Task: estimate the LAK on r2SCAN geometries result for an O atom (bonded to 2 In, 1 Ga and 1 Zn; 3.82 Å from the defect) at an O vacancy (charge 0; the missing O was bonded to 2 In, 1 Ga and 1 Zn; nearest metals In at 2.1 Å, Zn at 2.2 Å, In at 2.3 Å, Ga at 2.4 Å and Zn at 3.3 Å) in amorphous InGaZnO4 (remark: such values missed their lab check; a learned potential made the glass).
Answer: ¹⁷O quadrupolar coupling constant C_Q 1.46 MHz